DFT results

DFT (r2SCAN) predicts that BaAl2Ti2O8 (space group P-3) has an enthalpy of formation of -3.31 eV atom⁻¹. SOGGA gives Sn2InPd2RhY3 (space group No. 38) (remark: doubtful: it includes the strain energy of another functional's geometry) an enthalpy of formation of -0.94 eV atom⁻¹. MACE-MPA-0 (machine-learned potential) predicts that CdLiPSe4 (space group No. 82) has an enthalpy of formation of -0.49 eV atom⁻¹. DFT (LDA) predicts that ordered Sn0.875Ge0.125Te (space group No. 8) (remark: doubtful: it includes the strain energy of another functional's geometry) has an enthalpy of formation of -0.23 eV atom⁻¹. AM05 gives In5La3 (space group No. 63) (remark: doubtful: it includes the strain energy of another functional's geometry) an enthalpy of formation of -0.55 eV atom⁻¹. MS0 predicts that BiSc4TeSe2 (space group No. 119) (remark: doubtful: it includes the strain energy of another functional's geometry) has an enthalpy of formation of -1.26 eV atom⁻¹. rVV10 gives Ga4Se3S (space group Pmc21) an enthalpy of formation of -0.60 eV atom⁻¹. MS2 gives Ga6Al2As7Sb (space group Cm) (remark: doubtful: it includes the strain energy of another functional's geometry) an enthalpy of formation of -0.35 eV atom⁻¹. r2SCAN+SOC gives NaCl-type InAs an enthalpy of formation of -0.16 eV atom⁻¹. In the lab, InAs (F-43m) shows a formation enthalpy of -13.9 kcal/mol (298 K, hot-zone calorimetry). rVV10 predicts that Bi3SbS2Te4 (space group No. 6) has an enthalpy of formation of -0.26 eV atom⁻¹. DFT (r2SCAN) predicts that Ca12SnSi3O4 (space group Im-3m) has an enthalpy of formation of -1.68 eV atom⁻¹. DFT-PBEsol gives AgNiSr3 (space group No. 12) an enthalpy of formation of -0.09 eV atom⁻¹. DFT-PBEsol predicts that Ba3Na3AsSb2 (space group No. 189) has an enthalpy of formation of -0.86 eV atom⁻¹. DFT-PBEsol gives CdK2Cs2P2 (space group No. 166) an enthalpy of formation of -0.33 eV atom⁻¹. DFT (LDA) gives an atomically thin sheet of Ge2PtSe2Te2 (space group No. 12) (1-layer-thick film) (remark: doubtful: it includes the strain energy of another functional's geometry) an enthalpy of formation of -0.18 eV atom⁻¹. DFT (LDA) gives In2NiPd (space group No. 225) (remark: doubtful: it includes the strain energy of another functional's geometry) an enthalpy of formation of -0.31 eV atom⁻¹. DFT-PBEsol predicts that Sn3Zn3Ta2ZrMg3 (space group No. 2) has an enthalpy of formation of -0.04 eV atom⁻¹. DFT (r2SCAN) predicts that Ga4Au4PdNi3Pt4 (space group No. 107) has an enthalpy of formation of -0.31 eV atom⁻¹. DFT-PBEsol predicts that Ni3RhSe8 (space group No. 164) (remark: doubtful: it includes the strain energy of another functional's geometry) has an enthalpy of formation of -0.31 eV atom⁻¹. BEEF-vdW gives Ni4Co5Ir (space group No. 156) an enthalpy of formation of 0.04 eV atom⁻¹. hybrid DFT (HSE06) gives Zn2GeTe4 (space group No. 121) an enthalpy of formation of -0.37 eV atom⁻¹. hybrid DFT (HSE06) gives PdRhLaSbAs (space group No. 129) (remark: doubtful: it includes the strain energy of another functional's geometry) an enthalpy of formation of -1.22 eV atom⁻¹. PET-OMat-S+D3(BJ) (machine-learned potential) gives GdSI (space group No. 59) an enthalpy of formation of -2.02 eV atom⁻¹. DFT (LDA) gives InCuAu3 (space group No. 14) (remark: doubtful: it includes the strain energy of another functional's geometry) an enthalpy of formation of -0.09 eV atom⁻¹. hybrid DFT (HSE06) gives HgCu2SiTeS3 (space group No. 8) an enthalpy of formation of -0.41 eV atom⁻¹. SCAN predicts that ordered Mg0.25Cd0.75Se (space group No. 215) has an enthalpy of formation of -0.88 eV atom⁻¹. BEEF-vdW gives CdRb2Cl2Br2 (space group No. 139) (remark: doubtful: it includes the strain energy of another functional's geometry) an enthalpy of formation of -1.68 eV atom⁻¹. DFT (LDA) gives AlNi8 (space group No. 139) (remark: doubtful: it includes the strain energy of another functional's geometry) an enthalpy of formation of -0.20 eV atom⁻¹. DFT (r2SCAN) gives Sc3AgRh2Ge3 (space group Amm2) an enthalpy of formation of -0.88 eV atom⁻¹. r2SCAN+D3(BJ) predicts that Sn2SiGeS4Se4 (space group P-1) has an enthalpy of formation of -0.40 eV atom⁻¹. DFT-PBEsol predicts that Ag2Ni3Co5 (space group No. 156) has an enthalpy of formation of 0.21 eV atom⁻¹. DFT (r2SCAN) predicts that Mo4W4V3NbTa4 (space group No. 38) has an enthalpy of formation of -0.09 eV atom⁻¹.